When a Zn atom (bonded to 4 O; 3.99 Å from the defect) at interstitial H (charge -1; as H on metal; nearest metals In at 1.8 Å, In at 2.5 Å, In at 2.9 Å, In at 3.2 Å and Zn at 3.3 Å) in amorphous In-Ga-Zn-O (In:Ga:Zn = 2:1:3) is calculated with r2SCAN (remark: not checked against measurements; a learned potential made the glass; usually not the lowest form at this charge; without the cell's charged background, about 0.2 eV higher per unit of positive charge; with the core hole its sign may differ), the Zn 1s binding energy shift in the initial-state approximation, relative to the Zn mean in the pristine film is 0.30 eV and the initial-state Zn 1s core-level binding energy shift relative to the same atom in the defect-free structure is 0.16 eV.

We ran r2SCAN on a Zn atom (bonded to 4 O; 3.86 Å from the defect) at an O vacancy (charge +2; the missing O was bonded to 1 Ga and 2 Zn; nearest metals Zn at 2.5 Å, Zn at 2.5 Å, Ga at 2.9 Å, Ga at 3.1 Å and Ga at 3.4 Å) in amorphous gallium-zinc oxide (1:2 Ga:Zn) (remark: not checked against measurements; a learned potential made the glass; includes a lasting rearrangement of the glass; without the cell's charged background, about 0.2 eV higher per unit of positive charge; with the core hole its sign may differ) and found that its Zn 1s binding energy shift in the initial-state approximation, relative to the Zn mean in the pristine film is -0.15 eV and its initial-state Zn 1s core-level binding energy shift relative to the same atom in the defect-free structure is -0.20 eV.

We ran r2SCAN on a Zn atom (bonded to 5 O; 3.80 Å from the defect) at an O vacancy (charge 0; the missing O was bonded to 2 In, 1 Ga and 1 Zn; nearest metals Zn at 1.5 Å, Ga at 1.6 Å, In at 2.3 Å, In at 2.6 Å and Zn at 3.8 Å) in InGaZnO₄ (amorphous, low density, 5.53 g/cm³) (remark: not checked against measurements; a learned potential made the glass; with the core hole its sign may differ) and found that its Zn 1s binding energy shift in the initial-state approximation, relative to the Zn mean in the pristine film is -0.57 eV and its initial-state Zn 1s core-level binding energy shift relative to the same atom in the defect-free structure is -0.03 eV.

When a Zn atom (bonded to 4 O; 3.55 Å from the defect) at an O vacancy holding one H (charge +1; as H on metal; the missing O was bonded to 4 Zn; nearest metals Zn at 2.0 Å, Zn at 2.0 Å, Zn at 2.0 Å, Zn at 3.0 Å and Zn at 3.4 Å) in amorphous In-Ga-Zn-O (In:Ga:Zn = 1:1:4) is calculated with r2SCAN (remark: not checked against measurements; a learned potential made the glass; without the cell's charged background, about 0.2 eV higher per unit of positive charge; with the core hole its sign may differ), the Zn 1s binding energy shift in the initial-state approximation, relative to the Zn mean in the pristine film is 0.10 eV and the initial-state Zn 1s core-level binding energy shift relative to the same atom in the defect-free structure is 0.14 eV.

We ran r2SCAN on a Zn atom (bonded to 4 O; 3.78 Å from the defect) at an O vacancy (charge +2; the missing O was bonded to 2 In and 1 Zn; nearest metals Zn at 2.2 Å, In at 2.3 Å, In at 2.7 Å, Zn at 3.2 Å and In at 3.3 Å) in amorphous In-Ga-Zn-O (In:Ga:Zn = 5:1:3) (remark: not checked against measurements; a learned potential made the glass; without the cell's charged background, about 0.2 eV higher per unit of positive charge; with the core hole its sign may differ) and found that its Zn 1s binding energy shift in the initial-state approximation, relative to the Zn mean in the pristine film is -0.19 eV and its initial-state Zn 1s core-level binding energy shift relative to the same atom in the defect-free structure is 0.14 eV.

When a Zn atom (neighbours O at 1.91, 1.94 and 2.18 Å; H at 1.61 Å; nearest metal Ga at 3.14 Å; 1.61 Å from the defect) at interstitial H (charge -1; as H on metal; nearest metals Zn at 1.6 Å, In at 1.9 Å, Ga at 2.8 Å, In at 2.9 Å and In at 2.9 Å) in amorphous In-Ga-Zn-O (In:Ga:Zn = 1:2:1) is calculated with r2SCAN (remark: not checked against measurements; a learned potential made the glass; usually not the lowest form at this charge; without the cell's charged background, about 0.2 eV higher per unit of positive charge; with the core hole its sign may differ), the Zn 1s binding energy shift in the initial-state approximation, relative to the Zn mean in the pristine film is 0.17 eV and the initial-state Zn 1s core-level binding energy shift relative to the same atom in the defect-free structure is -0.12 eV.

We ran r2SCAN on a Zn atom (bonded to 4 O; 2.45 Å from the defect) at interstitial H (charge +1; as a hydroxyl; nearest metals Zn at 2.4 Å, Zn at 2.4 Å, Zn at 2.6 Å, Zn at 2.8 Å and Zn at 2.8 Å) in amorphous gallium-zinc oxide (1:5 Ga:Zn) (remark: not checked against measurements; a learned potential made the glass; includes a lasting rearrangement of the glass; without the cell's charged background, about 0.2 eV higher per unit of positive charge; with the core hole its sign may differ) and found that its Zn 1s binding energy shift in the initial-state approximation, relative to the Zn mean in the pristine film is 0.31 eV and its initial-state Zn 1s core-level binding energy shift relative to the same atom in the defect-free structure is 0.17 eV.

We ran r2SCAN on a Zn atom (bonded to 5 O; 3.58 Å from the defect) at interstitial H (charge -1; as H on metal; nearest metals Zn at 1.6 Å, Zn at 1.7 Å, Ga at 2.8 Å, Zn at 3.3 Å and Ga at 3.3 Å) in amorphous In-Ga-Zn oxide (In:Ga:Zn = 2:1:2) (remark: not checked against measurements; a learned potential made the glass; usually not the lowest form at this charge; without the cell's charged background, about 0.2 eV higher per unit of positive charge; with the core hole its sign may differ) and found that its Zn 1s binding energy shift in the initial-state approximation, relative to the Zn mean in the pristine film is 0.01 eV and its initial-state Zn 1s core-level binding energy shift relative to the same atom in the defect-free structure is -0.10 eV.

We ran r2SCAN on a Zn atom (bonded to 4 O; 3.83 Å from the defect) at interstitial H (charge -1; as H on metal; nearest metals Ga at 1.6 Å, Ga at 2.4 Å, In at 2.4 Å, Zn at 2.5 Å and Zn at 3.2 Å) in amorphous In-Ga-Zn-O (In:Ga:Zn = 1:1:2) (remark: not checked against measurements; a learned potential made the glass; usually not the lowest form at this charge; without the cell's charged background, about 0.2 eV higher per unit of positive charge; with the core hole its sign may differ) and found that its Zn 1s binding energy shift in the initial-state approximation, relative to the Zn mean in the pristine film is -0.03 eV and its initial-state Zn 1s core-level binding energy shift relative to the same atom in the defect-free structure is 0.27 eV.

We ran r2SCAN on a Zn atom (bonded to 4 O; 2.53 Å from the defect) at interstitial H (charge +1; as a hydroxyl; nearest metals Zn at 2.4 Å, Zn at 2.5 Å, Zn at 2.5 Å, Zn at 2.6 Å and Zn at 2.7 Å) in amorphous indium-zinc oxide (1:5 In:Zn) (remark: not checked against measurements; a learned potential made the glass; includes a lasting rearrangement of the glass; without the cell's charged background, about 0.2 eV higher per unit of positive charge; with the core hole its sign may differ) and found that its Zn 1s binding energy shift in the initial-state approximation, relative to the Zn mean in the pristine film is 0.11 eV and its initial-state Zn 1s core-level binding energy shift relative to the same atom in the defect-free structure is 0.19 eV.

When a Zn atom (bonded to 4 O; 3.36 Å from the defect) at an O vacancy holding two H (charge +2; as one H on metal and a hydroxyl; the missing O was bonded to 3 In; nearest metals In at 2.1 Å, In at 2.1 Å, In at 2.3 Å, In at 3.4 Å and In at 3.6 Å) in amorphous indium-zinc oxide (5:1 In:Zn) is calculated with r2SCAN (remark: not checked against measurements; a learned potential made the glass; includes a lasting rearrangement of the glass; without the cell's charged background, about 0.2 eV higher per unit of positive charge; with the core hole its sign may differ), the Zn 1s binding energy shift in the initial-state approximation, relative to the Zn mean in the pristine film is 0.21 eV and the initial-state Zn 1s core-level binding energy shift relative to the same atom in the defect-free structure is 0.19 eV.

We ran r2SCAN on a Zn atom (bonded to 4 O; to 5 O without the defect; 3.03 Å from the defect) at an O vacancy (charge +2; the missing O was bonded to 1 In and 3 Zn; nearest metals Zn at 2.2 Å, In at 2.4 Å, Zn at 2.8 Å, Ga at 3.0 Å and Zn at 3.0 Å) in amorphous In-Ga-Zn oxide (In:Ga:Zn = 1:3:6) (remark: not checked against measurements; a learned potential made the glass; without the cell's charged background, about 0.2 eV higher per unit of positive charge; with the core hole its sign may differ) and found that its Zn 1s binding energy shift in the initial-state approximation, relative to the Zn mean in the pristine film is 0.20 eV and its initial-state Zn 1s core-level binding energy shift relative to the same atom in the defect-free structure is 0.28 eV.